{"compound": "WSi2", "space_group": "I4/mmm", "system": "0.2 at.% excess Si", "method": "RPBE + transition-state theory with r²SCAN vibrations", "remark": "the same calculation in r2SCAN missed its lab check on diffusion in compounds; a lower path may exist; may not be converged with the cell's size", "in-plane (basal) diffusion activation energy Q of W at 300 °C (net atomic transport, not tracer) [eV]": 5.06, "lg(D⊥c/(cm²/s)) of W, net-transport non-tracer diffusivity, T = 100 °C": -71.6, "lg(D⊥c/(cm²/s)) of W, net-transport non-tracer diffusivity, T = 300 °C": -47.7, "lg(D⊥c/(cm²/s)) of W, net-transport non-tracer diffusivity, T = 400 °C": -41.1}